Computed values

## tungsten interstitial in amorphous Ta3N5, in charge state +6, mean value across supercells
DFT-r2SCAN results
remark: a learned potential made the glass
Bader charge of W (at the start of migration): 2.62 e
net spin moment (at the start of migration): 0.0 μB
distance from W to its nearest atom (at the start of migration): 1.87 Å
strain energy of the glass (at the start of migration): 6.95 eV

## 2×1-reconstructed Ge(001), otherwise H-terminated, reaction SiHCl3(g) → SiHCl2* + Cl* (dissociative adsorption; SiHCl2 goes to the Ge atom and Cl to the B atom) at the two atoms of one dimer (bare Ge and bare B), lateral cell area of 2.56 nm²
rev-vdW-DF2//r2SCAN+rVV10 results
remark: r2SCAN+rVV10 missed its lab check on barriers
activation barrier (from the adsorbed state): 0.38 eV
transition-state energy (relative to the separated reactants): 0.03 eV
overall barrier (largest rise from any state to a later one): 0.38 eV

## shorted metal/AlN/metal structure ((0001)-oriented wurtzite film, Ru(0001) electrodes), 8 cation planes thick, hcp Ru strained to fit the film, abrupt single-domain model, with 1/3 H added for each outermost cation at its top interface, polarized toward the top interface
LDA on r2SCAN+rVV10 geometries results
remark: not checked against measurements
out-of-plane electric field in the film (negative if it opposes the polarization): 0.7 MV/cm

## amorphous In-Zn oxide (In:Zn = 2:1), O atom (bonded to 3 In and 1 Zn; 2.73 Å from the defect) at an O vacancy holding one H (charge -1; as H on metal; the missing O was bonded to 3 In; nearest metals In at 1.8 Å, In at 2.1 Å, In at 2.7 Å, In at 3.5 Å and In at 3.6 Å)
DFT-r2SCAN results
remark: not checked against measurements; a learned potential made the glass; it may ionize in a larger cell; metals trap two of the electrons, and in HSE06 such forms are almost never as stable as charge +1; without the cell's charged background, about 0.2 eV higher per unit of positive charge; with the core hole its sign may differ
initial-state O 1s binding-energy shift (relative to its element's mean in the defect-free film): -0.10 eV
initial-state O 1s binding-energy shift (relative to the same atom without the defect): 0.02 eV

## thermal Ru ALD on a Ru(10-15) surface with (EtCp)Ru(DMPD) as precursor followed by O3 and finally H2, doses: 10 Pa for 2 s then 100 Pa for 10 s then 100 Pa for 10 s, with 5 s purges, dmpd: 2,4-dimethylpentadienyl
a mean-field microkinetic model on RPBE//rev-vdW-DF2 (worse than guessing on published processes) results
remark: this model missed its lab check; every site acts as a step edge in the model; the precursor already loosens a ligand as it lands; the model has no sink for the precursor's carbon, so any that stays limits growth; self-limited growth
net Ru growth per cycle (200 °C): 0.95 atoms/nm²

## cubic Y2O3 in Ia-3, interstitial O next to interstitial O, charge 0, C1 symmetry, local vibrational mode: the 2nd highest of 2, mainly a stretch of O-O
DFT-r2SCAN results
remark: its lab check passed, but had no case like this
harmonic wavenumber: 917 cm-1
harmonic wavenumber (¹⁸O in place of ¹⁶O at both of the defect's O): 894 cm-1
harmonic wavenumber (¹⁸O in place of ¹⁶O at an O 1.48 Å from the defect's O): 890 cm-1

## Ag in Fm-3m, V migration by the vacancy mechanism, path: the lowest for long-range travel, on Ag's site, paired with a vacancy of Ag
DFT-r2SCAN results
remark: a rival form or path lies close; the same calculation in PBEsol missed its lab check
lowest principal value of the saddle's elastic dipole less the ground state's orientation average (positive if it expands the crystal): -1.0 eV
middle principal value of the saddle's elastic dipole less the ground state's orientation average (positive if it expands the crystal): 1.2 eV
highest principal value of the saddle's elastic dipole less the ground state's orientation average (positive if it expands the crystal): 5.3 eV

## dissociation of adsorbed SiH2I2 into SiHI2* and H* on Si-terminated TaSi2(10-12) bearing 3.9 N(CH3)2 per nm², lateral cell area: 1.53 nm²
rev-vdW-DF2 results
remark: this method missed its lab check on clean surfaces' barriers; an adsorbed state may be short-lived; it may split as it lands; the layer rearranges into a higher form than its reference, and a lower one may exist; the barrier may be far too high, as the top wasn't joined to the reactant; no saddle, as the path falls straight to the products
energy of the proposed path's top above the adsorbed reactant: 0.63 eV